rutile GeO2 in P42/mnm, (100) surface, 8.9 Å film / PBE+D3 / ionization potential (IP) 8.40 eV
2H-SiC in No. 186, (10-10) slab, 5.4 Å thick hydrogen-passivated film / DFT-PBE / ionization potential (IP) 5.06 eV